PBEsol run on PtCu2Al (P4/mmm) finished: formation enthalpy = -0.49 eV/atom
AM05 run on Mg4Au4Al3Ga (P-43m) finished: formation enthalpy = -0.32 eV/atom
PBEsol run on Cs2LiAg3F6 (C2) finished: formation enthalpy = -1.79 eV/atom
r2SCAN+SOC run on Y2HfN3 (P-3m1) finished: formation enthalpy = -1.98 eV/atom
revTPSS run on CdSnSb2 (I-42d) (remark: doubtful: it includes the strain energy of another functional's geometry) finished: formation enthalpy = 0.03 eV/atom
LDA run on RbBaCO3F (P-6m2) finished: formation enthalpy = -2.63 eV/atom
HSE06 run on VGe2 (I4/mmm) finished: formation enthalpy = -0.13 eV/atom
r2SCAN run on Sc3C2 (R-3m) finished: formation enthalpy = -0.65 eV/atom
HSE06 run on ordered In2S0.5Se0.5 (C2/m) (remark: doubtful: it includes the strain energy of another functional's geometry) finished: formation enthalpy = -0.30 eV/atom
PET-MAD-S 1.6+D3(BJ) (machine-learned potential) run on Ba2HFBr2 (P-4m2) finished: formation enthalpy = -2.71 eV/atom
r2SCAN run on Zr3MnO (Pm-3m) finished: formation enthalpy = -1.16 eV/atom
HSE06 run on SnPb3S8 (R-3) finished: formation enthalpy = -0.28 eV/atom